Computed values

We ran r2SCAN+U+rVV10 on Cl6 K3 Mn1 (P2₁/c) and found that its site-projected magnetic moment of Mn is 3.78 μB.
We ran r2SCAN meta-GGA on In3 Ir2 Ti2 Zr1 (Amm2) and found that its computed band gap including spin-orbit coupling is 0.00 eV.